Calculated properties

Si(100)-(2×1):F with one F per dimer Si atom, one impact of a neutral 25 eV F atom, θ = 0°, impact point 0.1 Å from the uppermost Si atom, impact parameter 0.59 Å to an F at +1.5 Å and 0.10 Å to an Si at 0 Å relative to the top, Ts = 0 K
functional: PBEsol on r2SCAN geometries
remark: not checked against measurements; one trajectory, not a mean
residual energy change of the relaxed slab with the F and everything it emitted, at rest, versus the pristine slab and the isolated projectile: -4.03 eV